Simulation summary

r2SCAN ΔSCF on r2SCAN+rVV10 geometries run on amorphous Si₃N₄ with NH₂ and NH surface densities of 4.3 and 4.3 nm⁻², respectively, O atom (in a molecule with no bond to the surface; bonded to H and C; donating an H bond to O) of intact adsorbed hexafluoroacetylacetone (enol), 0.86 nm⁻² coverage (remark: not checked against measurements; one small patch, and a learned potential made the glass; the surface is metastable, as it has a lower form; at best metastable, as a reacted form is lower) finished: initial-state part of the O 1s shift (relative to O bonded to H and C in gaseous Hhfac) = -0.48 eV
DD-PBE0 on r2SCAN geometries run on interstitial Co in OSG (SiCOH) (a quarter of bridging linkages CH₂), charge state 0, averaged over the lowest-energy site in each cell (remark: not checked against measurements; the glass is a bond-switching model) finished: solution energy (against a free Co atom) = -0.77 eV
LAK ΔSCF on r2SCAN geometries run on a-InGaZnO (In:Ga:Zn = 3:1:2), Zn atom (neighbours O at 2.01, 2.08, 2.11, 2.13, 2.18 and 2.43 Å; nearest metal Ga at 2.77 Å; 3.75 Å from the defect) at an O vacancy (charge +2; the missing O was bonded to 3 In; nearest metals In at 2.5 Å, In at 2.6 Å, In at 3.0 Å, Zn at 3.2 Å and Zn at 3.4 Å) (remark: not checked against measurements; a learned potential made the glass; without the cell's charged background, about 0.2 eV higher per unit of positive charge) finished: core-level Zn 2p binding-energy shift (relative to its element's mean in the defect-free film) = -0.03 eV
LAK with a full core hole on r2SCAN geometries run on amorphous In-Zn oxide (In:Zn = 5:1), O atom (of a hydroxyl; neighbours In at 2.24 Å (which has 6 O), In at 2.27 Å (6 O), In at 2.33 Å (6 O); H at 1.007 Å; 1.01 Å from the defect) at interstitial H (charge +1; as a hydroxyl; nearest metals Zn at 2.2 Å, In at 2.5 Å, In at 2.5 Å, Zn at 2.7 Å and In at 2.8 Å) (remark: such values missed their lab check; a learned potential made the glass) finished: shift of the onset of the O K-edge absorption (relative to the same atom without the defect) = 2.07 eV, shift of the centroid of the O K-edge absorption (relative to the same atom without the defect) = 1.45 eV
RPBE//r2SCAN+rVV10 run on Si₀.₅Ge₀.₅(100) with Si–Ge dimers carrying OH on Si and H on Ge, on alternate sides of the row, etch step (*GeH)(*Si)2Si(OH) + H2O(g) → (*GeH)(*Si)Si(OH)2 + *SiH (H2O breaking the Si-Si back bond), initial-state d(Si–O) = 1.66 Å, d(Si–Si) = 2.35, 2.37 Å, d(Si–Ge) = 2.47 Å, 1.22 nm² surface cell (remark: not checked against measurements; one random arrangement of the alloy) finished: adsorption energy before reaction (negative if bound) = -0.21 eV, reaction energy (from the separated reactants to the product) = 0.00 eV, reaction energy (from the separated reactants to the product, at the best site found) = -0.03 eV
r2SCAN on r2SCAN+rVV10 geometries run on Ir(111)-(2×2) with 0.25 ML of O in fcc sites, C atom (bonded to 3 C and Ir) of intact adsorbed (1,5-cyclooctadiene)(ethylcyclopentadienyl)iridium, 0.98 nm⁻² coverage finished: Bader charge of C (ground state) = -0.08 e, Bader charge of C (with the core hole, counting its charge) = -1.21 e, adsorbate's gain of Bader electrons with the core hole (which overstates the charge transfer) = 0.64
ωB97X-D3(BJ) run on reactant complex of the gas-phase oxidative addition Rh(MeCp) + SiHCl3 → RhH(SiCl3)(MeCp), in the S = 1 spin state finished: Si-H distance (bond that the reaction breaks) = 1.47 Å, Si-H Mayer bond order (bond that the reaction breaks) = 0.93, Rh-Si distance (bond that the reaction forms) = 2.42 Å, Rh-Si Mayer bond order (bond that the reaction forms) = 0.55, Rh-H distance (bond that the reaction forms) = 3.05 Å, Rh-H Mayer bond order (bond that the reaction forms) = 0.00
r2SCAN molecular dynamics run on clean amorphous Al₂O₃ surface, one impact of a neutral 25 eV Ar atom, normal incidence, aimed at a point 0.1 Å from the middle of the widest gap between the top atoms, trajectory passing 0.60 Å from O 1.6 Å below the top and 1.78 Å from Al 1.7 Å below the top, slab at 0 K, depth measured down from the host's highest atom, negative above it (remark: one trajectory, not a mean; a learned potential made the glass) finished: distance from the projectile to its nearest atom (at 45.1 fs) = 2.23 Å, distance from the projectile to its nearest atom (at 86.9 fs) = 2.47 Å, distance from the projectile to its nearest atom (at 137.7 fs) = 2.47 Å, distance from the projectile to its nearest atom (at 173.8 fs) = 2.67 Å, distance from the projectile to its nearest atom (at 189.9 fs) = 3.22 Å, distance from the projectile to its nearest atom (at 221.6 fs) = 4.14 Å